Calculated properties

- bare α-Al2O3(0001), ordered monolayer of the alcohol C12H26O (R-OH → RO* + H*, R = dodecyl, H* on a surface anion), 2.56 molecules per nm², 1 per cell: optB88-vdW on rev-vdW-DF2 geometries (remark: not checked against measurements) grafting energy per molecule from the vapour onto the ungrafted surface (favourable when negative) -3.04 eV
- (111) face of bare copper, ordered monolayer of the thiol C11H24OS (R-SH → RS* + ½ H2, R = 11-hydroxyundecyl), Γ = 4.55 molecules nm⁻², 1/cell: rev-vdW-DF2 (remark: not checked against measurements; without the metal adatoms that real thiolates bind) grafting energy per molecule from the vapour onto the ungrafted surface (favourable when negative) -2.07 eV, area-normalized reaction energy with respect to the uncoated substrate and the vapor (negative values favorable) -9.4 eV/nm²
- clean TiN(100), ordered monolayer of the phosphonic acid C2H7O3P (R-PO(OH)2 → RPO3H* + ½ H2, R = ethyl), Γ = 3.74 molecules nm⁻², 1/cell: rev-vdW-DF2 (remark: not checked against measurements) grafting energy per molecule from the vapour onto the ungrafted surface (favourable when negative) -3.15 eV, area-normalized reaction energy with respect to the uncoated substrate and the vapor (negative values favorable) -11.8 eV/nm², work function of the unfunctionalized surface 3.20 eV
- clean monoclinic HfO$_2$($\bar{1}$11), ordered monolayer of the thiol C7H8S (R-SH → RS* + H*, R = benzyl, H* on a surface anion), Γ = 2.29 molecules nm⁻², 1/cell: rev-vdW-DF2 (remark: not checked against measurements) grafting energy per molecule from the vapour onto the ungrafted surface (favourable when negative) -1.98 eV, area-normalized reaction energy with respect to the uncoated substrate and the vapor (negative values favorable) -4.5 eV/nm²
- bare monoclinic WO3(001), ordered monolayer of the amine C10H6F17N (R-NH2 → RNH2*, R = 1H,1H,2H,2H-perfluorodecyl), 1.84 molecules per nm², 1 per cell: rev-vdW-DF2 (remark: not checked against measurements) grafting energy per molecule from the vapour onto the ungrafted surface (favourable when negative) -2.26 eV, area-normalized reaction energy with respect to the uncoated substrate and the vapor (negative values favorable) -4.2 eV/nm²
- bare W(110), ordered monolayer of the thiol C7H8S (R-SH → RS* + ½ H2, R = benzyl), 4.04 molecules per nm², 2 per cell: r2SCAN+rVV10 on rev-vdW-DF2 geometries (remark: not checked against measurements) grafting energy per molecule from the vapour onto the ungrafted surface (favourable when negative) -3.04 eV, work function of the unfunctionalized surface 5.02 eV